Calculated properties

Formula; Space group; Case; Method; Result
Pb2MnWO6; Fm-3m; -; r2SCAN+U; "NN W–O separation 1.92 Å; NN Mn–O separation 2.13 Å; NN Pb–O separation 2.87 Å"
monoclinic Sc2SrSi3O10; P21/m, no. 11; at a temperature of 300 K; r²SCAN; "cutoff frequency for 50% of the phonon heat transport in 100 nm grains 84 cm⁻¹; cutoff frequency for 90% of the phonon heat transport in 100 nm grains 306 cm⁻¹"
monoclinic V2Ti3O9; C2/c, no. 15; -; r2SCAN+U; "rms displacement u_rms of O along [100] at T = 298 K 0.070 Å; RMS atomic displacement (O, b axis, 298 K) 0.068 Å; O c-axis RMS displacement at 298 K 0.072 Å"
alpha-SrSiO3; C2/c, no. 15; -; r²SCAN; "root-mean-square displacement of Sr along one axis at 298 K 0.082 Å; root-mean-square displacement of Si along one axis at 298 K 0.072 Å; root-mean-square displacement of O along one axis at 298 K 0.095 Å"
monoclinic ordered SnSe0.25S0.75; Pm, no. 6; -; r2SCAN+rVV10 and r2SCAN; "largest longitudinal piezoelectric stress constant 0.35 C/m²; highest longitudinal piezoelectric charge constant d 9.5 pC/N; highest shear-mode piezoelectric charge coefficient 20.2 pC/N; magnitude of the hydrostatic piezoelectric coefficient dh 3.4 pC/N; highest longitudinal piezoelectric coefficient g 43.4 mV m/N; highest thickness coupling coefficient k_t² 0.9 %"
rhombohedral NbCsF6; R-3, no. 148; -; HSE06; "ε∞ 2.14; RI 1.46; birefringence 0.019; normal-incidence reflectance below the band gap 0.035; electronic polarizability αe 9.51 Å³ per formula unit"
ScWN3; P21/m; holes; r2SCAN+SOC; "S at carrier concentration 1e+18 cm⁻³ and T = 300 K 682 μV/K; S at carrier concentration 1e+19 cm⁻³ and T = 300 K 483 μV/K; S at carrier concentration 1e+20 cm⁻³ and T = 300 K 286 μV/K; S at carrier concentration 1e+21 cm⁻³ and T = 300 K 98 μV/K"
orthorhombic Cu2Tm2O5; Pna21, no. 33; -; r²SCAN; "rms displacement u_rms of Tm along [100] at T = 298 K 0.070 Å; RMS atomic displacement (Tm, b axis, 298 K) 0.063 Å; Tm c-axis RMS displacement at 298 K 0.071 Å; rms displacement u_rms of Cu along [100] at T = 298 K 0.069 Å; RMS atomic displacement (Cu, b axis, 298 K) 0.095 Å; Cu c-axis RMS displacement at 298 K 0.070 Å"